DFT results

crystal; system; method; remark; result
Ge(111):H (1 H per top Ge); etch step (*Ge)3GeH + H2O(g) + H2O(g) → (*Ge)3Ge(OH) + H2(g) + H2O(g) (H2O replacing H, with a second H2O as the proton's relay), A_cell = 1.25 nm²; r2SCAN+rVV10; -; interatomic distance between the newly bonded Ge and O atoms in the product 1.81 Å
NH2/NH-terminated β-Si3N4(0001) (6.0 NH2/nm², 6.0 NH/nm²); "etch step (*N)2(*NH)GeF + H2O(g) → (*N)2GeF(OH)···*NH2 (H2O adding across the Ge-N back bond (to *NH); Ge in place of the reacting Si atom), A_cell = 1.50 nm²"; r2SCAN+rVV10; -; "interatomic distance between the newly bonded Ge and O atoms in the product 1.84 Å; interatomic distance between the newly bonded N and H atoms in the product 1.03 Å"
hydroxylated α-cristobalite SiO2(101) (4.9 OH/nm², single silanols); "etch step (*O)2GeF2 + H2O(g) → (*O)GeF2(OH) + *OH (H2O breaking the Ge-O back bond; once the site has reacted with 1 HF; Ge in place of the reacting Si atom), A_cell = 1.63 nm²"; r2SCAN+rVV10; -; "interatomic distance between the newly bonded Ge and O atoms in the product 1.77 Å; interatomic distance between the newly bonded O and H atoms in the product 0.98 Å"
H-terminated Si0.5Ge0.5(100)-(2×1) with one H per dimer atom; "etch step (*Si)2Ge(OH)2 + H2O(g) + H2O(g) → (*Si)Ge(OH)3 + *SiH + H2O(g) (H2O breaking the Ge-Si back bond, with a second H2O as the proton's relay; once the site has reacted with 1 H2O), cleavage of the 2.40 Å bond of the Ge initially coordinated by O at 1.79 and 1.81 Å and Si at 2.40 and 2.41 Å, cell area 1.22 nm²"; r2SCAN+rVV10; one random arrangement of the alloy; "interatomic distance between the newly bonded Ge and O atoms in the product 1.79 Å; interatomic distance between the newly bonded Si and H atoms in the product 1.49 Å"